- HfTaC2(101) surface in P4/nmm, 9.0 Å thick layer: r2SCAN work function 4.28 eV
- Ir2CoZn in P4mm, (110) surface, 7.6 Å film: HSE06 (remark: doubtful) work function 4.89 eV
- LaZnAl(110) surface in Pnma, 7.9 Å thick layer: HSE06 work function 3.01 eV
- Fe2CoNi(11-20) surface in R3m, 4.9 Å thick layer: HSE06 (remark: doubtful: the cells may differ in a second way, such as a distortion that only some of them made, so their differences needn't come from the stated change) work function 4.03 eV